{"formula": "ordered HfSnTe2.5S1.5", "sg": "P1", "xc": "rev-vdW-DF2", "remark": "doubtful: it includes the strain energy of another functional's geometry", "energy of mixing from HfSnS4 and HfSnTe4 in the C2/m structure [meV/atom]": -19.5}